First-principles data

compound & space group & system & functional & result \\
\hline
w-BN & - & biaxially strained by +1% in the (10-10) plane & PET-OMat-S (machine-learned potential) & E_strain 3.539 meV/atom; mean in-plane stress (negative in compression) 9.295 GPa \\
Hf2ZrSe6 & - & sheet, -3% biaxial strain in its plane & DFT (PBEsol) & E_strain 19.61 meV/atom; mean normal membrane stress (tension positive) -2.046 N/m \\
TaNbMo2P4 & P3m1 & +5.4% shear strain between [1-100] and [0001] & SevenNet-l3i5 (machine-learned potential) & E_strain 19.63 meV/atom; shear stress 7.511 GPa \\
Ru4PtCu4Al3 & Cm & +2% biaxial strain in the (001) plane, other dimensions held & MACE-MPA-0 (machine-learned potential) & E_strain 12.45 meV/atom; mean in-plane stress (negative in compression) 6.929 GPa \\